Crystal  Space group  System  Functional  Remark  Result
NaCl-type ScSe  -  -  PBEsol  -  average DOS within approximately ±0.2 eV of the Fermi level 0.594 states/eV per atom; mean Fermi speed 6.679 10⁵ m/s
RhPt<sub>5</sub> intermetallic  #65  (100) slab, 5.8 Å film  PBEsol  doubtful  average DOS within approximately ±0.2 eV of the Fermi level 1.874 states/eV per atom
Sc<sub>3</sub>NiAl<sub>5</sub> intermetallic  #189  (10-10) slab, 5.8 Å film  HSE06  -  average DOS within approximately ±0.2 eV of the Fermi level 0.693 states/eV per atom
Ti<sub>4</sub>TaRu intermetallic  #12  (110) slab, 11.6 Å film  PBEsol  -  average DOS within approximately ±0.2 eV of the Fermi level 1.294 states/eV per atom
Fe<sub>2</sub>PtPdNi<sub>2</sub> intermetallic  #123  (101) slab, 10.2 Å film  PBEsol  -  average DOS within approximately ±0.2 eV of the Fermi level 1.042 states/eV per atom; spin polarization ratio near the Fermi energy -61.44 %; max. atomic spin moment m<sub>s</sub> 3.021 Bohr magnetons
HfZrBi intermetallic  #62  (010) slab, 7.8 Å film  r2SCAN  -  average DOS within approximately ±0.2 eV of the Fermi level 0.949 states/eV per atom
Zr<sub>5</sub>Zn<sub>4</sub>Ga intermetallic  #123  -  HSE06  -  average DOS within approximately ±0.2 eV of the Fermi level 0.471 states/eV per atom
Hf2CoSn  P21/m  (100) surface, 10.9 Å film  HSEsol  -  average DOS within approximately ±0.2 eV of the Fermi level 0.510 states/eV per atom
Co<sub>4</sub>ZnGa<sub>3</sub> intermetallic  #123  (110) slab, 6.0 Å film  HISS  -  average DOS within approximately ±0.2 eV of the Fermi level 0.224 states/eV per atom; spin polarization ratio near the Fermi energy -0.55 %; max. atomic spin moment m<sub>s</sub> 1.804 Bohr magnetons
Nb<sub>5</sub>Mo intermetallic  #65  -  LDA (VWN)  -  average DOS within approximately ±0.2 eV of the Fermi level 1.155 states/eV per atom
Pd<sub>4</sub>Au<sub>5</sub> intermetallic  #139  (110) slab, 12.0 Å film  MS0  -  average DOS within approximately ±0.2 eV of the Fermi level 0.750 states/eV per atom
Rh<sub>2</sub>NiSn intermetallic  #225  (110) slab, 6.5 Å film  r2SCAN  -  average DOS within approximately ±0.2 eV of the Fermi level 0.640 states/eV per atom; spin polarization ratio near the Fermi energy -49.40 %; max. atomic spin moment m<sub>s</sub> 1.047 Bohr magnetons